r2SCAN+rVV10 predicts that gamma′-vanadium(V) oxide (temperature: 300) has a lattice thermal conductivity along c at 300 K by the Boltzmann equation in r2SCAN of 1.89 W/(m K). Experiment gives V2O5 (Pmmn) a thermal conductivity of 4.4 W/(m K) (298 K).
r²SCAN gives pyrite-type ruthenium ditelluride (temperature: 300, grain: 50) a lattice thermal conductivity along c at 300 K by the Boltzmann equation in r2SCAN of 17.00 W/(m K) and a share of the lattice thermal conductivity in r2SCAN at 300 K that is left in grains of 50 nm of 45 %.
r2SCAN+rVV10 gives tetragonal Ta2Ir2InSb (#115) (temperature: 300) a lattice thermal conductivity along c at 300 K by the Boltzmann equation in r2SCAN of 16.28 W/(m K).
r²SCAN predicts that rhombohedral ScGaO3 (#160) (temperature: 300) has a lattice thermal conductivity along c at 300 K by the Boltzmann equation in r2SCAN of 11.43 W/(m K).